We ran r2SCAN+rVV10 shifted to the HSE06 gap on C₁₁H₄F₃NS (P1̄, #2) and found that its refractive index at 589 nm nearly normal to the bc plane is 1.53, its n(589 nm) at 25° from the b axis is 2.04 and its principal index of refraction at λ = 589 nm with vibration direction 34° from c is 2.26.
We ran r2SCAN shifted to the HSE06 gap on Na₃Ca₃ReO₈ (R3̄m, #166) and found that its ordinary refractive index at 589 nm is 2.09 and its refractive index along the c axis at 589 nm is 2.01.
We ran r2SCAN+rVV10 shifted to the HSE06 gap on CsCuZrBr₆ (C2, #5) and found that its principal index of refraction at λ = 589 nm with vibration direction 6° from c is 1.92, its refractive index at 589 nm nearly normal to the bc plane is 2.02 and its refractive index at 589 nm for light polarized along b is 2.08.
When CdMnI₄ (C2/m, #12) is calculated with r2SCAN+U+rVV10 shifted to the HSE06 gap, the refractive index at 589 nm normal to the bc plane is 2.27, the refractive index at 589 nm for light polarized along b is 2.32 and the refractive index along the c axis at 589 nm is 2.33.